Crystal  Space group  System  Theory  Result
Sn2GeO6  P4_2/mnm  temperature: 300  Boltzmann equation in the hybrid HSE06  orientation-averaged phonon thermal conductivity at 300 K calculated with the HSE06 hybrid functional 29.23 W/(m K); smallest eigenvalue of κ_lat (HSE06, phonon BTE, T = 300 K) 27.13 W/(m K); lattice thermal conductivity anisotropy ratio κ_max/κ_min at 300 K (BTE, HSE06) 1.23; mode-averaged phonon linewidth normalized by frequency at 300 K with the HSE06 hybrid functional 0.9 %; HSE06 BTE fraction of phonon thermal conductivity arising from intermode tunneling at 300 K 1.56 %
AgMg2GaTe4  I-42m  -  HSE  HSE06 Fermi surface complexity factor for electrons 1; me* (HSE06, lightest direction) 0.18 m_e; HSE06 electron effective mass along the heaviest direction 0.20 m_e; minimum same-k energy spacing from the lowest conduction band to the next near the conduction band minimum in HSE06 0.82 eV; assured HSE06 conduction-band complexity factor 0.9; assured HSE06 electron DOS effective mass 0.17 m_e
SrRuO4  I4_1/a  -  r²SCAN  largest site-resolved magnetic moment 0.80 Bohr magnetons; net magnetization 0.00 T; E(lowest non-FM order) − E(FM) -7 meV per magnetic atom
PbAl4O7  C2/c  -  r²SCAN  mass density 4.46 g/cm³; cohesive energy per atom 6.02 eV atom⁻¹